Calculations on zinc-blende BeSe (F-43m, #216) (+2% [110] uniaxial strain) with DFT-LDA yield an energy relative to the unstrained cell of 2.714 meV/atom and a uniaxial stress, positive in tension of 2.719 GPa.
With GGA-PBE, we obtain for AlGaInAs₃ (P3m1, #156) (+1.5% uniaxial deformation along [11-20], cell otherwise fixed) an energy relative to the unstrained cell of 1.633 meV/atom and a uniaxial stress, positive in tension of 1.437 GPa.
With GGA-PBEsol, we obtain for In3Ga2AlN6 (P3m1) (+3% shear strain between [11-20] and [1-100]) an energy relative to the unstrained cell of 2.693 meV/atom and a shear stress of 2.201 GPa.
With GGA-PBEsol, we obtain for a sheet of Sb2Te3 (+1.5% biaxial strain in its plane) an energy relative to the unstrained cell of 3.277 meV/atom and a mean in-plane stress, positive in tension of 1.125 N/m.
Calculations on GeSi₃O₈ (C2, #5) (biaxially strained by +1% in the (001) plane) with MACE-MPA-0 (machine-learned potential) yield an energy relative to the unstrained cell of 0.555 meV/atom and a mean in-plane stress, positive in tension of 0.564 GPa.
With MEAM (force field), we obtain for Cu₂Pt (C2/m, #12) (biaxially strained by +1% in the (001) plane) an energy relative to the unstrained cell of 1.686 meV/atom and a mean in-plane stress, positive in tension of 2.066 GPa.
With PET-MAD-S 1.6 (machine-learned potential), we obtain for NbTiSr₂O₆ (P4/mmm, #123) (+1.5% [100] uniaxial strain) an energy relative to the unstrained cell of 2.614 meV/atom and a uniaxial stress, positive in tension of 4.372 GPa.
Calculations on B₂NAs (P-4m2, #115) (-1.5% [001] uniaxial strain) with WC yield an energy relative to the unstrained cell of 2.599 meV/atom and a uniaxial stress, positive in tension of -5.866 GPa.
With MACE-MPA-0 (machine-learned potential), we obtain for Fe₂RuBiO₆ (R3, #146) (biaxially strained by +1% in the (0001) plane) an energy relative to the unstrained cell of 1.270 meV/atom and a mean in-plane stress, positive in tension of 1.666 GPa.
Calculations on 4H-ZnS (ε_biax = -4.5% in the (0001) plane, all other strains zero) with GGA-PBE yield an energy relative to the unstrained cell of 48.65 meV/atom and a mean in-plane stress, positive in tension of -9.147 GPa.
Calculations on gamma-CuTi (P4/nmm, #129) (-3% uniaxial deformation along [001], cell otherwise fixed) with EAM (force field) yield an energy relative to the unstrained cell of 5.743 meV/atom and a uniaxial stress, positive in tension of -4.286 GPa.
With PBE+D3(BJ), we obtain for Bi₂Sb₂Se₃Te₃ (Cm, #8) ([001], [010] shear strain component = +3.38%) an energy relative to the unstrained cell of 3.039 meV/atom and a shear stress of 0.947 GPa.
Calculations on NbP (I4₁md, #109) (ε_biax = -4.5% in the (100) plane, all other strains zero) with GGA-PBE yield an energy relative to the unstrained cell of 95.20 meV/atom and a mean in-plane stress, positive in tension of -23.11 GPa.
Calculations on ZnCdS₂ (P-4m2, #115) (biaxially strained by -1% in the (110) plane) with RPBE yield an energy relative to the unstrained cell of 0.880 meV/atom and a mean in-plane stress, positive in tension of -0.560 GPa.
With Tersoff (force field), we obtain for GeSi₅ (C2/m, #12) (-4.5% uniaxial deformation along [010], cell otherwise fixed) an energy relative to the unstrained cell of 22.71 meV/atom and a uniaxial stress, positive in tension of -7.981 GPa.
Calculations on Sn3Si7 (R3m) (-2.4% biaxial strain in the (0001) plane, other dimensions held) with r²SCAN yield an energy relative to the unstrained cell of 16.97 meV/atom and a mean in-plane stress, positive in tension of -4.919 GPa.
Calculations on Pb₂GeSe₃ (P-3m1, #164) ([0001], [1-100] shear strain component = +1.2%) with GGA-PBEsol yield an energy relative to the unstrained cell of 0.623 meV/atom and a shear stress of 0.634 GPa.
With MACE-MPA-0 (machine-learned potential), we obtain for In2GaAlSb4 (Cm) (+4.5% biaxial strain in the (001) plane, other dimensions held) an energy relative to the unstrained cell of 38.60 meV/atom and a mean in-plane stress, positive in tension of 3.787 GPa.
Calculations on SnWO₄ (P4/mmm, #123) (biaxially strained by -2.4% in the (110) plane) with PET-OMAD-S (machine-learned potential) yield an energy relative to the unstrained cell of 20.44 meV/atom and a mean in-plane stress, positive in tension of -13.48 GPa.
Calculations on Sn2SeTe (R-3m) (+4.5% uniaxial strain along [1-100]) with DFT-LDA yield an energy relative to the unstrained cell of 10.79 meV/atom and a uniaxial stress, positive in tension of 2.692 GPa.
With MACE-MPA-0 (machine-learned potential), we obtain for TaFeSr₂O₆ (P4/mmm, #123) ([100], [001] shear strain component = +6.75%) an energy relative to the unstrained cell of 13.71 meV/atom and a shear stress of 5.046 GPa.
Calculations on Pb₂GeS₃ (P-3m1, #164) (biaxially strained by -1.2% in the (0001) plane) with SevenNet-l3i5 (machine-learned potential) yield an energy relative to the unstrained cell of 1.764 meV/atom and a mean in-plane stress, positive in tension of -0.952 GPa.
Calculations on Cd₃SiO₅ (P4/nmm, #129) (biaxially strained by +1% in the (001) plane) with GGA-PBEsol yield an energy relative to the unstrained cell of 0.879 meV/atom and a mean in-plane stress, positive in tension of 1.196 GPa.
With bond-order (force field), we obtain for Cd3Se2Te (Cmc21) (+2% biaxial strain in the (010) plane, other dimensions held) an energy relative to the unstrained cell of 7.757 meV/atom and a mean in-plane stress, positive in tension of 1.986 GPa.
With PW91, we obtain for half-Heusler BiPtY (+0.8% [001] uniaxial strain) an energy relative to the unstrained cell of 0.496 meV/atom and a uniaxial stress, positive in tension of 0.803 GPa.
With GFN1-xTB (tight binding), we obtain for Ga₂In₂P₃As (R3m, #160) (-3% [0001] uniaxial strain) an energy relative to the unstrained cell of 7.220 meV/atom and a uniaxial stress, positive in tension of -3.100 GPa.
With GFN1-xTB (tight binding), we obtain for NiCo₃Si₈ (I4/mmm, #139) (ε_biax = +2.25% in the (001) plane, all other strains zero) an energy relative to the unstrained cell of 12.67 meV/atom and a mean in-plane stress, positive in tension of 5.967 GPa.
With PET-OMat-S (machine-learned potential), we obtain for MoWN₂ (P3m1, #156) (biaxially strained by +2% in the (0001) plane) an energy relative to the unstrained cell of 17.88 meV/atom and a mean in-plane stress, positive in tension of 13.46 GPa.
With GGA-PBE, we obtain for Ga₆P₅As (P3m1, #156) (biaxially strained by +1% in the (0001) plane) an energy relative to the unstrained cell of 2.300 meV/atom and a mean in-plane stress, positive in tension of 1.714 GPa.
Calculations on AlCuCl₂Br₂ (Cm, #8) (+2% [010] uniaxial strain) with PBE+D3(BJ) yield an energy relative to the unstrained cell of 1.778 meV/atom and a uniaxial stress, positive in tension of 1.256 GPa.
Calculations on W5GeSi9 (Fmm2) (-3% biaxial strain in the (001) plane, other dimensions held) with MACE-MPA-0 (machine-learned potential) yield an energy relative to the unstrained cell of 59.07 meV/atom and a mean in-plane stress, positive in tension of -24.46 GPa.
Calculations on B2 RuSc (Pm-3m, #221) (biaxially strained by +1% in the (111) plane) with PET-OMAD-S (machine-learned potential) yield an energy relative to the unstrained cell of 1.673 meV/atom and a mean in-plane stress, positive in tension of 1.711 GPa.